gaseous La(EtCp)3 was studied in PBE0-D3(BJ), where its shortest centre–ligand La–C bond length equals 2.800 Å, its maximum La-C distance between the central atom and its ligands equals 2.836 Å, its IAO atomic charge at the La centre equals 1.10 e and its Bader charge of the central La atom equals 1.86 e.
An In atom (with a share of the trapped electrons; neighbours O at 2.10, 2.14, 2.27, 2.28 and 2.35 Å; nearest metal Ga at 3.02 Å; 2.06 Å from the defect) at an O vacancy (charge 0; the missing O was bonded to 2 In and 1 Ga; nearest metals In at 1.7 Å, In at 2.1 Å, Ga at 2.4 Å, Ga at 3.1 Å and Ga at 3.4 Å) in amorphous InGaZnO4 (cooled at 270 K/ps) was studied in DFT (r2SCAN) (remark: a learned potential made the glass; the structure isn't a minimum in HSE06), where its gain ΔNs in sphere-integrated s-state occupation, referenced to the same atom in the defect-free system equals 0.05.
a-InGaZnO (In:Ga:Zn = 2:1:3) with one O atom replaced by F (at an O position whose bonds measured 1.98 and 2.02 Å to Zn and 2.07 and 2.23 Å to In before the defect was created) was studied in HISS (remark: a learned potential made the glass; not checked against measurements; one site in one model), where its incorporation energy of ½F2 into the O vacancy (initial charge 0, final charge +1, Fermi energy at the CBM, negative if exothermic) equals -4.14 eV and its incorporation energy of ½F2 into the O vacancy (initial charge +2, final charge +1, Fermi energy at the CBM, negative if exothermic) equals -6.05 eV.
the gas-phase ion-pair formation e⁻ + SiH2(AsH3) → SiH(AsH3)⁺ + H⁻ + e⁻ was studied in ωB97M-V//ωB97X-D3(BJ) (remark: not checked against measurements), where its thermochemical onset at 0 K equals 9.20 eV.